DFT results

Cs3CaSn2Br9 (No. 164)
functional: r2SCAN+rVV10
nearest neighbours (Ca–Br): 2.83 Å
nearest neighbours (Sn–Br): 2.88 Å
nearest neighbours (Cs–Br): 4.04 Å

V6PdSb (Pm-3)
functional: r2SCAN meta-GGA
nearest neighbours (V–V): 2.40 Å
nearest neighbours (V–Pd): 2.73 Å
nearest neighbours (V–Sb): 2.75 Å

BaZn2Ga3 (No. 191)
functional: r2SCAN meta-GGA
nearest neighbours (Zn–Ga): 2.68 Å
nearest neighbours (Ba–Zn): 3.38 Å

Bi2MoO6 (No. 121)
functional: r2SCAN meta-GGA
nearest neighbours (Mo–O): 1.76 Å
nearest neighbours (Bi–O): 2.38 Å

FrCrVF6 (Imma)
functional: r2SCAN+U
nearest neighbours (Cr–F): 1.92 Å
nearest neighbours (V–F): 2.05 Å
nearest neighbours (Fr–F): 3.09 Å

Sc4Bi2SbTe (No. 10)
functional: r2SCAN+rVV10
nearest neighbours (Sc–Sb): 2.93 Å
nearest neighbours (Sc–Bi): 2.95 Å
nearest neighbours (Sc–Te): 2.97 Å

Cs2IrI2Br4 (No. 139)
functional: r2SCAN+rVV10
nearest neighbours (Ir–Br): 2.50 Å
nearest neighbours (Ir–I): 2.66 Å
nearest neighbours (Cs–Br): 3.75 Å

Sr3Ni4Si4 (No. 71)
functional: r2SCAN meta-GGA
nearest neighbours (Ni–Si): 2.32 Å
nearest neighbours (Sr–Ni): 3.10 Å
nearest neighbours (Sr–Si): 3.14 Å

HfIr4Zn2Sn (No. 123)
functional: r2SCAN meta-GGA
nearest neighbours (Ir–Sn): 2.70 Å
nearest neighbours (Ir–Zn): 2.70 Å
nearest neighbours (Hf–Ir): 2.74 Å

PdHfF6 (No. 148)
functional: r2SCAN meta-GGA
nearest neighbours (Hf–F): 2.00 Å
nearest neighbours (Pd–F): 2.17 Å

CeNi2Sn (Pmma)
functional: r2SCAN meta-GGA
nearest neighbours (Ni–Ni): 2.53 Å
nearest neighbours (Ni–Sn): 2.58 Å
nearest neighbours (Ce–Ni): 2.66 Å

RbK2PuBr6 (No. 14)
functional: r2SCAN+rVV10
nearest neighbours (Pu–Br): 2.85 Å
nearest neighbours (K–Br): 3.25 Å
nearest neighbours (Rb–Br): 3.29 Å

AgNiInF6 (No. 163)
functional: r2SCAN+U
nearest neighbours (Ni–F): 2.01 Å
nearest neighbours (In–F): 2.09 Å
nearest neighbours (Ag–F): 2.46 Å

AmAt2·2H2O (No. 15)
functional: r2SCAN meta-GGA
nearest neighbours (O–H): 0.98 Å
nearest neighbours (H–At): 2.72 Å
nearest neighbours (Am–O): 2.73 Å

Rh2CuIn (No. 123)
functional: r2SCAN meta-GGA
nearest neighbours (Rh–Cu): 2.60 Å
nearest neighbours (Rh–In): 2.74 Å

HfPd2Ag (P4/mmm)
functional: r2SCAN meta-GGA
nearest neighbours (Hf–Pd): 2.81 Å
nearest neighbours (Pd–Ag): 2.82 Å